First-principles data

Al2Ga7Zn2 (space group #12) / r2SCAN meta-GGA / reflectance (450 nm): 87 % / reflectance (550 nm): 86 % / reflectance (633 nm): 86 % / reflectance (650 nm): 86 %
AlZnCa (space group #44) / r2SCAN meta-GGA / reflectance (450 nm): 58 % / reflectance (550 nm): 62 % / reflectance (633 nm): 64 % / reflectance (650 nm): 63 %
PdMg3Y4 (space group #123) / r2SCAN meta-GGA / reflectance (450 nm): 49 % / reflectance (550 nm): 49 % / reflectance (633 nm): 52 % / reflectance (650 nm): 53 %
Pd7YSi2 (space group #139) / r2SCAN meta-GGA / reflectance (450 nm): 54 % / reflectance (550 nm): 54 % / reflectance (633 nm): 52 % / reflectance (650 nm): 51 %
GaAg3Sr (space group #107) / r2SCAN meta-GGA / reflectance (450 nm): 73 % / reflectance (550 nm): 72 % / reflectance (633 nm): 73 % / reflectance (650 nm): 72 %
AlFeTi2 (space group #123) / r2SCAN meta-GGA / reflectance (450 nm): 55 % / reflectance (550 nm): 54 % / reflectance (633 nm): 52 % / reflectance (650 nm): 52 %
Rh5LaSi2 (space group #71) / r2SCAN meta-GGA / reflectance (450 nm): 54 % / reflectance (550 nm): 57 % / reflectance (633 nm): 59 % / reflectance (650 nm): 59 %
GaIn2Pt9 (space group #123) / r2SCAN meta-GGA / reflectance (450 nm): 63 % / reflectance (550 nm): 67 % / reflectance (633 nm): 62 % / reflectance (650 nm): 62 %
Zn2Pt9Mg (space group #123) / r2SCAN meta-GGA / reflectance (450 nm): 64 % / reflectance (550 nm): 66 % / reflectance (633 nm): 63 % / reflectance (650 nm): 63 %
PtAgAu6 (space group P4/mmm) / r2SCAN meta-GGA / reflectance (450 nm): 54 % / reflectance (550 nm): 59 % / reflectance (633 nm): 65 % / reflectance (650 nm): 67 %
P2Te (space group #12) / r2SCAN+rVV10 / reflectance (450 nm): 37 % / reflectance (550 nm): 37 % / reflectance (633 nm): 40 % / reflectance (650 nm): 41 %
CaCu5-type Cu5Y / r2SCAN meta-GGA / reflectance (450 nm): 51 % / reflectance (550 nm): 62 % / reflectance (633 nm): 67 % / reflectance (650 nm): 69 %
AuPtY (space group #63) / r2SCAN meta-GGA / reflectance (450 nm): 45 % / reflectance (550 nm): 47 % / reflectance (633 nm): 43 % / reflectance (650 nm): 43 %
InPt2La2 (space group #65) / r2SCAN meta-GGA / reflectance (450 nm): 42 % / reflectance (550 nm): 45 % / reflectance (633 nm): 49 % / reflectance (650 nm): 50 %
GaAu6Ca2 (space group #164) / r2SCAN meta-GGA / reflectance (450 nm): 67 % / reflectance (550 nm): 72 % / reflectance (633 nm): 76 % / reflectance (650 nm): 76 %
Ag2PdGeSe4 (space group I-4) / r2SCAN+rVV10 / reflectance (450 nm): 21 % / reflectance (550 nm): 21 % / reflectance (633 nm): 23 % / reflectance (650 nm): 24 %